Compound & Space group & Method & Remark & Formation enthalpy [eV atom⁻¹] \\
\hline
NbOBr2 & C2 & r²SCAN+D3(BJ)-ATM & - & -1.91 \\
FePd₂Se₂ & #72 & r²SCAN & doubtful: it includes the strain energy of another functional's geometry & -0.20 \\
SrCa₄MgO₆ & #12 & r²SCAN & - & -3.08 \\
ScHfAg & Pnma & PBEsol & - & -0.12 \\
TiPdZnAl & #216 & optB86b-vdW & doubtful: it includes the strain energy of another functional's geometry & -0.51 \\
AgC₄N₃ & #46 & r²SCAN+D3(BJ) & doubtful: it relaxed to a cell whose proportions differ from the given one's by over 8% & 0.44 \\
CsAgRuBr5Cl & P1 & PET-OMat-S (machine-learned potential) & - & -0.82 \\
LiH₄PCO₃ & #14 & LDA & doubtful: it includes the strain energy of another functional's geometry & -1.46 \\
CaPd₄Ga₆ & #187 & r²SCAN & - & -0.61 \\
Ir₄MgCd₂Si & #38 & r²SCAN-L & doubtful: it includes the strain energy of another functional's geometry & -0.13 \\
Pd₂P & #225 & HSE06 & doubtful: it includes the strain energy of another functional's geometry & -0.52 \\
Sc₅SiSeS₄ & #12 & r²SCAN & - & -1.92 \\
Pd₂Pt₂Ni₄SiGe₃ & #6 & MACE-MPA-0 (machine-learned potential) & - & -0.47 \\
BaCa2Mg2In2 & R-3m & MACE-MPA-0 (machine-learned potential) & - & -0.29 \\
Ag₄CuIn & #123 & r²SCAN+D3(BJ) & - & 0.05 \\
Cu₃GaAl₂Se₆ & #5 & HSE06 & doubtful: it includes the strain energy of another functional's geometry & -0.75 \\